When BiSe2 in C2/m is calculated with rev-vdW-DF2 (remark: doubtful), the average electron effective mass is 0.20 m₀.
We ran PBEsol on IrHf in #123 and found that its c13 is 195.6 GPa, its c33 is 343.0 GPa, its c44 is 72.48 GPa, its Poisson's ratio νH in the Hill approximation is 0.364, its longitudinal acoustic velocity (polycrystalline average) is 4.172 km s⁻¹ and its polycrystalline transverse sound velocity is 1.928 km s⁻¹.
When cubic VCaO3 (keeping the SrVO3 lattice) is calculated with PBEsol, the avg. NN distance rNN is 2.070 Å and the average Ca-site bond length (12 nearest neighbors) is 2.704 Å.
We ran PBEsol on Zr2Ir2GaAl in P-6m2 (remark: doubtful: it relaxed to a cell whose proportions differ from the given one's by over 8%) and found that its volume per atom is 16.4 Å³ per atom.
When SnTeS4 in #2 ((100) in-plane biaxial strain of +1%) is calculated with HSE06+D3(BJ), the calculated band gap is 1.53 eV.
We ran PET-OMat-S (machine-learned potential) on Pb3MgS4 in Pmm2 and found that its Voigt–Reuss–Hill shear modulus is 20.94 GPa, its polycrystalline Young's modulus (Hill) is 53.39 GPa, its Poisson's ratio νH in the Hill approximation is 0.275, its longitudinal acoustic velocity (polycrystalline average) is 3.287 km s⁻¹, its polycrystalline transverse sound velocity is 1.832 km s⁻¹ and its elastic-constant Debye temperature TD is 205.7 K.
We ran r2SCAN on Hg3Mg4Se3Te4 in #160 and found that its hole eff. mass (directional harmonic avg.) is 0.198 m₀.
When PbPt5Ge in #123 is calculated with HSE06, the c33 is 274.6 GPa, the c44 is 65.40 GPa, the Poisson's ratio νH in the Hill approximation is 0.348, the longitudinal acoustic velocity (polycrystalline average) is 4.025 km s⁻¹, the polycrystalline transverse sound velocity is 1.941 km s⁻¹ and the elastic-constant Debye temperature TD is 254.1 K.
When Sn3TiS4Se4 in #6 is calculated with vdW-DF-cx (remark: doubtful: it includes the strain energy of another functional's geometry), the formation enthalpy is -0.69 eV/atom.
We ran r2SCAN on VBaO3 in #11 and found that its Voigt–Reuss–Hill shear modulus is 32.70 GPa, its polycrystalline Young's modulus (Hill) is 86.09 GPa, its largest atomic spin magnetic moment is 0.806 Bohr magnetons, its Poisson's ratio νH in the Hill approximation is 0.316, its longitudinal acoustic velocity (polycrystalline average) is 5.145 km s⁻¹ and its polycrystalline transverse sound velocity is 2.667 km s⁻¹.
We ran HSE06 on Pt2Ag3Ti3 in #166 (remark: doubtful: it includes the strain energy of another functional's geometry) and found that its formation enthalpy is -0.19 eV/atom.
When Heusler Co2FeGe ((001) in-plane biaxial strain of +2%) is calculated with PBEsol+DMFT, the calculated band gap is 0.00 eV.
When CSi5 in #155 ((0001) in-plane biaxial strain of -1%) is calculated with GFN1-xTB (tight binding), the strain energy is 2.417 meV atom⁻¹ and the average in-plane stress (tensile positive) is -2.239 GPa.
When TiHfSr2O6 in #99 is calculated with PBEsol (remark: doubtful), the hole eff. mass (directional harmonic avg.) is 1.354 m₀.
We ran PET-OMat-S (machine-learned potential) on Ti2Nb3Ru5 in P4/mmm and found that its c44 is 75.61 GPa, its Poisson's ratio νH in the Hill approximation is 0.349, its longitudinal acoustic velocity (polycrystalline average) is 5.789 km s⁻¹, its polycrystalline transverse sound velocity is 2.789 km s⁻¹ and its elastic-constant Debye temperature TD is 374.6 K.
When Ga4B2N4AsP in Cm is calculated with r²SCAN+D3(BJ)-ATM, the volume per atom is 11.8 Å³ per atom.
We ran HSE06 on PdPtRhCr in #99 ((100) in-plane biaxial strain of -1.5%) and found that its calculated band gap is 0.00 eV.
When PbSrF6 in #148 is calculated with r²SCANh, the calculated band gap is 5.57 eV.
We ran PBEsol on CoNbSi in #166 and found that its lowest optical phonon frequency at Γ (imaginary shown as negative) is 144.7 cm⁻¹.
When CaSiBr6 in #148 is calculated with PET-MAD-S 1.6 (machine-learned potential), the bulk modulus K is 25 GPa.
We ran MACE-MPA-0 (machine-learned potential) on TiSn3O8 in Immm (-1% biaxial strain in the (001) plane) and found that its strain energy is 3.587 meV atom⁻¹ and its average in-plane stress (tensile positive) is -4.869 GPa.
We ran HSE06 on Li3GaN2 in Ia-3 (-1% biaxial strain in the (110) plane) and found that its calculated direct band gap is 3.759 eV and its hole eff. mass (directional harmonic avg.) is 0.686 m₀. When unstrained Li3GaN2 (Ia-3) is measured, the optical gap is 4.15 eV (optical absorbance).
When Y3Pt2AuIn3 in P-62m is calculated with SevenNet-l3i5 (machine-learned potential), the volume per atom is 22.5 Å³ per atom.
When Cu3Ga2Sb in P4/mmm is calculated with OFR2, the DOS near EF (about ±0.2 eV) is 0.401 states/eV per atom.